## Mg-Zr-Ti compound MgZr<sub>3</sub>Ti<sub>2</sub> in P4/mmm
DFT (PBEsol) results
second-order elastic constant C<sub>33</sub>: 125.9 GPa
second-order elastic constant C<sub>44</sub>: 50.81 GPa
Voigt-Reuss-Hill Poisson ratio ν<sub>VRH</sub>: 0.291
longitudinal sound speed in the polycrystalline material: 5.057 km s⁻¹
v<sub>t</sub> (polycrystal): 2.747 km s⁻¹
elastic Debye temperature θ<sub>D</sub>: 333.6 K

## Mo-Co compound MoCo<sub>2</sub> in P6<sub>3</sub>/mmc
DFT (r2SCAN) results
second-order elastic constant C<sub>33</sub>: 528.5 GPa
second-order elastic constant C<sub>44</sub>: 107.8 GPa
Voigt-Reuss-Hill Poisson ratio ν<sub>VRH</sub>: 0.296
longitudinal sound speed in the polycrystalline material: 6.879 km s⁻¹
v<sub>t</sub> (polycrystal): 3.701 km s⁻¹
elastic Debye temperature θ<sub>D</sub>: 542.1 K

## Y<sub>5</sub>SnS<sub>4</sub> (yttrium tin sulfide) in I4/m
DFT (PBEsol) results
second-order elastic constant C<sub>33</sub>: 215.4 GPa
second-order elastic constant C<sub>44</sub>: 30.14 GPa
Voigt-Reuss-Hill Poisson ratio ν<sub>VRH</sub>: 0.262
longitudinal sound speed in the polycrystalline material: 5.447 km s⁻¹
v<sub>t</sub> (polycrystal): 3.094 km s⁻¹
elastic Debye temperature θ<sub>D</sub>: 364.9 K

## Pd2AgZn in P4/mmm
DFT (PBEsol) results
second-order elastic constant C<sub>33</sub>: 180.6 GPa
second-order elastic constant C<sub>44</sub>: 88.01 GPa
Voigt-Reuss-Hill Poisson ratio ν<sub>VRH</sub>: 0.356